First-principles data

Crystal & Symmetry & System & Theory & Remark & Result \\
\hline
C15 CaAl$_{2}$ & - & Al-site Pb (Pb$_{\mathrm{Al}}$), on 1 of 16 sublattice sites & TPSS & - & D(E) averaged from about 0.4 eV below to about 0.4 eV above E$_{F}$ 0.484 states/eV per atom \\
BiSb3Se3Te3 & Cm & - & PBE+D3(BJ) & - & length of lattice vector a 7.233 Å; b-axis lattice constant 4.176 Å; unit-cell parameter c 19.46 Å \\
hexagonal NbWSe$_{4}$ & P$\bar{6}$m2 & W-site Mo (Mo$_{\mathrm{W}}$), on 1 of 4 sublattice sites & GFN1-xTB (tight binding) & doubtful: it relaxed to a cell whose proportions differ from the given one's by over 8% & D(E) averaged from about 0.4 eV below to about 0.4 eV above E$_{F}$ 0.535 states/eV per atom \\
orthorhombic ordered Sn$_{0.5}$Ge$_{0.5}$O$_{2}$ & Pnc2 & - & PBE0@PBE & - & theoretical energy band gap 3.85 eV \\
cubic Rb$_{2}$KScH$_{6}$ & Fm$\bar{3}$m & - & PET-MAD-S 1.6 (machine-learned potential) & - & lowest optical-branch frequency at the BZ center (negative for an imaginary mode) 69.44 cm⁻¹ \\
orthorhombic CoWP & Pnma & (001) slab, t$_{film}$ = 10.0 Å & DFT (PBEsol) & - & surface formation energy 2.80 J m⁻² \\
LiI & - & (001) film, about 15 Å thick, with Ag for the outermost Li & DFT (PBE) & - & ionization potential (IP) 4.98 eV \\
trigonal ordered Ga$_{0.5}$Al$_{0.5}$N & P3m1 & - & DFT (PBE) & - & theoretical largest eigenvalue gap in the neighborhood of the Fermi level 2.579 eV; theoretical HOMO-LUMO gap 2.579 eV \\